DFT results

[TASK] Se vacancy with added 2 F near the interface of amorphous HfO2 on monolayer WSe2, located in the single layer of WSe₂, 1.6 Å off interface #1 (remark: one site in one model; shallow levels aren't counted): stable charge with the Fermi level at the VBM of monolayer WSe2 = 0.00 e, stable charge with the Fermi level at the CBM of monolayer WSe2 = -1 e